Simulation summary

Formula	Space group	Functional	Vickers hardness (empirical estimate) [GPa]	Longitudinal speed of sound in a polycrystal [km/s]	Transverse speed of sound in a polycrystal [km/s]	Elastic Debye temperature [K]
ordered AlAs$_{0.25}$P$_{0.75}$	P$\bar{4}$3m	DFT (PBEsol)	6.694	7.229	4.034	484.6